[r²SCAN] Cd1 I2, 2D sheet: IP = 6.70 eV
[r²SCAN] Bi2 Se2 Te1, 2D sheet, ε_biax = +2% in plane: IP = 6.29 eV
[GGA-PBE] ordered Sb2S1.5Se1.5, 2D sheet (remark: doubtful): IP = 5.55 eV
[optB88-vdW] Pt1 Se4 Sn1, 2D sheet, ε_biax = +2.25% in plane: IP = 5.83 eV
[DFT-LDA] In2SeS, sheet, +4% uniaxial strain in its plane, at right angles to a shortest lattice vector, other dimensions held: IP = 6.23 eV
[r²SCAN] ordered Hf0.5Zr0.5Se2, 2D sheet: IP = 5.82 eV
[HSE06@PBE] Bi1 Sb3 Te6, 2D sheet, ε_biax = +2% in plane (remark: doubtful: the k-points may have missed a band edge, or a crossing of bands): IP = 5.32 eV
[RPBE] ZnO, sheet: IP = 3.79 eV